DFT results

Ru2Cl5I [Amm2], neutral Cl vacancy (site 1 of 3), 32-atom cell by r²SCAN+D3(BJ) -> electronic density of states near the Fermi level (within about 0.4 eV) 0.689 states/eV per atom
GeSi₁₂Sn₃ [Cm], In-on-Sn substitution (In_Sn) (next to 3 Si and 1 Sn), substituted fraction x = 1/9 by r²SCAN+SOC (remark: doubtful: the average over energy may be far from the value at the Fermi level itself, and can even change the other way) -> electronic density of states near the Fermi level (within about 0.4 eV) 0.068 states/eV per atom
Pt₃Se₁₀Zr₂ [P3̄m1] by rVV10 -> electronic density of states near the Fermi level (within about 0.4 eV) 0.209 states/eV per atom
MgO₆RhSr₂ [I4/m], neutral vacant O site (Va_O) (4-fold site), cell size N_atoms = 30 by PBEsol (remark: not the ground state) -> electronic density of states near the Fermi level (within about 0.4 eV) 0.450 states/eV per atom, degree of spin polarisation around EF -23.40 %, total spin magnetic moment of the cell 6.424 μ_B, largest local spin magnetic moment μ_spin 0.940 μ_B
Mg14ZnGa [P-6m2] by r²SCAN+SOC -> electronic density of states near the Fermi level (within about 0.4 eV) 0.340 states/eV per atom
CO₅Ti₄ [P1̄], neutral vacant O site (Va_O) (site 1 of 3), cell size N_atoms = 30 by HSE06 -> electronic density of states near the Fermi level (within about 0.4 eV) 0.215 states/eV per atom
SScZr [P4/nmm] by r2SCAN -> electronic density of states near the Fermi level (within about 0.4 eV) 0.764 states/eV per atom
Hf3TiSe4Te4 [P3m1], Bi substituting for Se (site 3 of 4), 1 in 12 by OFR2 -> electronic density of states near the Fermi level (within about 0.4 eV) 0.367 states/eV per atom
CuRh₂Zr [P4/mmm], neutral C in an interstitial position (Cᵢ), cell size N_atoms = 32 by SOGGA -> electronic density of states near the Fermi level (within about 0.4 eV) 0.434 states/eV per atom
Mg3YZn3 [P63/m], neutral Y vacancy, 28-atom cell by SOGGA -> electronic density of states near the Fermi level (within about 0.4 eV) 0.452 states/eV per atom
Pt11Al5 [P2/m], neutral Pt vacancy (site 5 of 7), 32-atom cell by r2SCAN -> electronic density of states near the Fermi level (within about 0.4 eV) 0.356 states/eV per atom
TaMoN [P4/nmm], Nb substituting for Ta, 1 in 8 by v2-sregTM -> electronic density of states near the Fermi level (within about 0.4 eV) 0.278 states/eV per atom
Co₃Cu₂Y [P6/mmm] by r2SCAN -> electronic density of states near the Fermi level (within about 0.4 eV) 0.653 states/eV per atom, degree of spin polarisation around EF -43.32 %, largest local spin magnetic moment μ_spin 1.703 μ_B
Pt2Sn3 [P63/mmc] by r²SCAN+D3(BJ) -> electronic density of states near the Fermi level (within about 0.4 eV) 0.301 states/eV per atom
Fe₆GaMn [P6̄m2] by r2SCAN -> electronic density of states near the Fermi level (within about 0.4 eV) 0.747 states/eV per atom, degree of spin polarisation around EF -52.46 %, largest local spin magnetic moment μ_spin 3.434 μ_B
rock-salt scandium monoselenide [Fm3̄m], I-on-Se substitution (I_Se), substituted fraction x = 1/16 by optB88-vdW -> electronic density of states near the Fermi level (within about 0.4 eV) 0.678 states/eV per atom
CN₂NbTa₂ [P3m1], P-on-N substitution (P_N) (next to 6 Ta), substituted fraction x = 1/8 by r2SCAN -> electronic density of states near the Fermi level (within about 0.4 eV) 0.413 states/eV per atom
AlHfPd₆ [P4/mmm], neutral vacant Pd site (Va_Pd) (next to 2 Al, 2 Hf and 8 Pd), cell size N_atoms = 32 by PBEsol -> electronic density of states near the Fermi level (within about 0.4 eV) 0.413 states/eV per atom
α-elemental tin [Fd3̄m], Hf on a lattice site (Hf_Sn), substituted fraction x = 1/32 by HSE06 -> electronic density of states near the Fermi level (within about 0.4 eV) 0.042 states/eV per atom
AlAuNiZr [P6̄m2] by r2SCAN -> electronic density of states near the Fermi level (within about 0.4 eV) 0.424 states/eV per atom
BiS₃Sc₄ [Pmmm] by OFR2 -> electronic density of states near the Fermi level (within about 0.4 eV) 0.534 states/eV per atom
GaTi₂ [I4/mmm], neutral Ti on the Ga site (Ti_Ga), cell size N_atoms = 27 by OFR2 -> electronic density of states near the Fermi level (within about 0.4 eV) 0.909 states/eV per atom
SrRhAs [P63/mmc] by SCAN -> electronic density of states near the Fermi level (within about 0.4 eV) 0.743 states/eV per atom
cubic Laves phase Co₂Ti, Cd-on-Ti substitution (Cd_Ti), substituted fraction x = 1/8 by HSE06 -> electronic density of states near the Fermi level (within about 0.4 eV) 0.815 states/eV per atom
Ti3Ga [Pm-3n] by HSE06 -> electronic density of states near the Fermi level (within about 0.4 eV) 0.945 states/eV per atom
ZrTe [P-6m2], I substituting for Te, 1 in 18 by r²SCAN+D3(BJ)-ATM -> electronic density of states near the Fermi level (within about 0.4 eV) 0.327 states/eV per atom
AuCu₆Sn₅ [P6̄m2], Mn-on-Cu substitution (Mn_Cu) (site 1 of 3), substituted fraction x = 1/18 by r2SCAN -> electronic density of states near the Fermi level (within about 0.4 eV) 0.365 states/eV per atom, degree of spin polarisation around EF -5.49 %, total spin magnetic moment of the cell 3.59 μ_B, largest local spin magnetic moment μ_spin 3.616 μ_B
Au₃Ni [C2/m], Mn-on-Ni substitution (Mn_Ni), substituted fraction x = 1/8 by BEEF-vdW -> electronic density of states near the Fermi level (within about 0.4 eV) 0.650 states/eV per atom, degree of spin polarisation around EF -3.68 %, total spin magnetic moment of the cell 4.274 μ_B, largest local spin magnetic moment μ_spin 4.058 μ_B
AgSn₅Sr₂ [I4mm] by HISS -> electronic density of states near the Fermi level (within about 0.4 eV) 0.339 states/eV per atom
Ba₄PdZn₃ [Pmm2], In-on-Zn substitution (In_Zn) (site 3 of 3), substituted fraction x = 1/12 by HSE06 -> electronic density of states near the Fermi level (within about 0.4 eV) 0.712 states/eV per atom
Hf₂Pt₂Se₅Te₃ [Pm] by rVV10 -> electronic density of states near the Fermi level (within about 0.4 eV) 0.268 states/eV per atom
Ru₄SbY₃ [C2/m] by WC -> electronic density of states near the Fermi level (within about 0.4 eV) 0.626 states/eV per atom